With r2SCAN with spin-orbit coupling, we obtain for PaAg2F7 (C2/c, #15) a spin splitting at the valence edge in r2SCAN of 0.000 meV, a Rashba coefficient of the valence edge in r2SCAN of 0.00 eV Å, a spin splitting at the conduction edge in r2SCAN of 0.000 meV, a Rashba coefficient of the conduction edge in r2SCAN of 0.00 eV Å and a valley splitting of the valence edge in r2SCAN of 0.000 meV. Calculations on LiCu3S2 (P21) with r2SCAN with spin-orbit coupling yield a spin splitting at the valence edge in r2SCAN of 42 meV, a spin splitting at the conduction edge in r2SCAN of 0.000 meV, a Rashba coefficient of the conduction edge in r2SCAN of 0.04 eV Å and a valley splitting of the valence edge in r2SCAN of 0.000 meV. With r2SCAN with spin-orbit coupling, we obtain for HgTl2GeTe4 (I-42m, #121) a spin splitting at the valence edge in r2SCAN of 1 meV, a Rashba coefficient of the valence edge in r2SCAN of 0.11 eV Å, a share of the valence edge's spins on one axis in r2SCAN of 50 %, an overall share of the valence edge's spins on one axis in r2SCAN of 50 % and a spin splitting at the conduction edge in r2SCAN of 9 meV. With r2SCAN with spin-orbit coupling, we obtain for Y3O3ICl2 (C2/m, #12) a spin splitting at the valence edge in r2SCAN of 0.000 meV, a Rashba coefficient of the valence edge in r2SCAN of 0.00 eV Å, a spin splitting at the conduction edge in r2SCAN of 0.000 meV, a Rashba coefficient of the conduction edge in r2SCAN of 0.00 eV Å and a valley splitting of the valence edge in r2SCAN of 0.000 meV. With r2SCAN with spin-orbit coupling, we obtain for BiSr3N (Pm-3m, #221) a spin splitting at the valence edge in r2SCAN of 0.000 meV, a Rashba coefficient of the valence edge in r2SCAN of 0.00 eV Å, a spin splitting at the conduction edge in r2SCAN of 0.000 meV, a Rashba coefficient of the conduction edge in r2SCAN of 0.00 eV Å and a valley splitting of the valence edge in r2SCAN of 0.000 meV. Calculations on Bi2MgCaCs2 (Pccm, #49) with r2SCAN with spin-orbit coupling yield a spin splitting at the valence edge in r2SCAN of 0.000 meV, a Rashba coefficient of the valence edge in r2SCAN of 0.00 eV Å, a spin splitting at the conduction edge in r2SCAN of 0.000 meV, a Rashba coefficient of the conduction edge in r2SCAN of 0.00 eV Å and a valley splitting of the valence edge in r2SCAN of 0.000 meV. Calculations on PbRaBr4 (R-3m, #166) with r2SCAN with spin-orbit coupling yield a spin splitting at the valence edge in r2SCAN of 0.000 meV, a Rashba coefficient of the valence edge in r2SCAN of 0.00 eV Å, a split-off energy of the conduction edge in r2SCAN of 1.42 eV, a spin splitting at the conduction edge in r2SCAN of 0.000 meV and a Rashba coefficient of the conduction edge in r2SCAN of 0.00 eV Å. With r2SCAN with spin-orbit coupling, we obtain for Tl3InS4 (P-3m1) a spin splitting at the valence edge in r2SCAN of 0.000 meV, a Rashba coefficient of the valence edge in r2SCAN of 0.00 eV Å, a spin splitting at the conduction edge in r2SCAN of 0.000 meV, a Rashba coefficient of the conduction edge in r2SCAN of 0.00 eV Å and a valley splitting of the valence edge in r2SCAN of 0.000 meV. Calculations on LuK2Te2Cl (P63/mmc, #194) with r2SCAN with spin-orbit coupling yield a spin splitting at the valence edge in r2SCAN of 0.000 meV, a Rashba coefficient of the valence edge in r2SCAN of 0.00 eV Å, a spin splitting at the conduction edge in r2SCAN of 0.000 meV, a Rashba coefficient of the conduction edge in r2SCAN of 0.00 eV Å and a valley splitting of the valence edge in r2SCAN of 0.000 meV. Calculations on TlVF6 (R-3) with r2SCAN with spin-orbit coupling yield a spin splitting at the valence edge in r2SCAN of 0.000 meV, a Rashba coefficient of the valence edge in r2SCAN of 0.00 eV Å, a spin splitting at the conduction edge in r2SCAN of 0.000 meV, a Rashba coefficient of the conduction edge in r2SCAN of 0.00 eV Å and a valley splitting of the valence edge in r2SCAN of 0.000 meV. Calculations on Li2ThSe3 (C2/m) with r2SCAN with spin-orbit coupling yield a spin splitting at the valence edge in r2SCAN of 0.000 meV, a Rashba coefficient of the valence edge in r2SCAN of 0.00 eV Å, a spin splitting at the conduction edge in r2SCAN of 0.000 meV, a Rashba coefficient of the conduction edge in r2SCAN of 0.00 eV Å and a valley splitting of the valence edge in r2SCAN of 0.000 meV. With r2SCAN with spin-orbit coupling, we obtain for Pd3Se2S4 (P-1, #2) a spin splitting at the valence edge in r2SCAN of 0.000 meV, a Rashba coefficient of the valence edge in r2SCAN of 0.00 eV Å, a spin splitting at the conduction edge in r2SCAN of 0.000 meV, a Rashba coefficient of the conduction edge in r2SCAN of 0.00 eV Å and a valley splitting of the valence edge in r2SCAN of 0.000 meV. With r2SCAN with spin-orbit coupling, we obtain for Re2MoSe4 (P-1, #2) a spin splitting at the valence edge in r2SCAN of 0.000 meV, a Rashba coefficient of the valence edge in r2SCAN of 0.00 eV Å, a spin splitting at the conduction edge in r2SCAN of 0.000 meV, a Rashba coefficient of the conduction edge in r2SCAN of 0.00 eV Å and a valley splitting of the valence edge in r2SCAN of 0.000 meV. Calculations on NaAgI2 (P4/mmm) with r2SCAN with spin-orbit coupling yield a spin splitting at the valence edge in r2SCAN of 0.000 meV, a Rashba coefficient of the valence edge in r2SCAN of 0.00 eV Å, a spin splitting at the conduction edge in r2SCAN of 0.000 meV, a Rashba coefficient of the conduction edge in r2SCAN of 0.00 eV Å and a valley splitting of the valence edge in r2SCAN of 0.000 meV. With r2SCAN with spin-orbit coupling, we obtain for NbTlOBr4 (P4, #75) a spin splitting at the valence edge in r2SCAN of 33 meV, a spin splitting at the conduction edge in r2SCAN of 1 meV, a Rashba coefficient of the conduction edge in r2SCAN of 0.09 eV Å, a share of the conduction edge's spins on one axis in r2SCAN of 50 % and an overall share of the conduction edge's spins on one axis in r2SCAN of 50 %. Calculations on Sn3Na2Br8 (C2/m, #12) with r2SCAN with spin-orbit coupling yield a spin splitting at the valence edge in r2SCAN of 0.000 meV, a Rashba coefficient of the valence edge in r2SCAN of 0.00 eV Å, a split-off energy of the conduction edge in r2SCAN of 0.477 eV, a spin splitting at the conduction edge in r2SCAN of 0.000 meV and a Rashba coefficient of the conduction edge in r2SCAN of 0.00 eV Å.